crystal & space group & functional & efficiency of one zone of a flat lens at a wavelength of 633 nm [%] \\
\hline
CuMg2GaSe4 & I-4 & Meep, on r²SCAN+rVV10 with the gap of HSE06 & 60.5 \\
ReAlGe & I4mm & Meep, on r²SCAN+rVV10 with the gap of HSE06 & 16.9 \\
MgZn4Te5 & P3m1 & Meep, on r²SCAN with the gap of HSE06 & 77.3 \\
CdAlSbS & R3m, #160 & Meep, on r²SCAN+rVV10 with the gap of HSE06 & 65.4 \\